compound & space group & case & method & surface energy [J/m²] \\
\hline
Pt4Pd5Zn4 & I4/m & (110) surface, 6.8 Å film & DFT (r2SCAN) & 1.79 \\